La$_2$NiO$_4$ in Fmmm, +2.25% shear strain between [001] and [110] | r2SCAN | mean NN distance: 2.129 Å | distance from lanthanum to the closest atom in its first coordination shell: 2.335 Å | longest La bond length in the first coordination shell: 2.805 Å
KLaTi$_2$O$_6$ in P4/mmm, on the lattice of KLaHf2O6 | r2SCAN | mean NN distance: 2.210 Å | average Ti-site bond length (6 nearest neighbors): 2.062 Å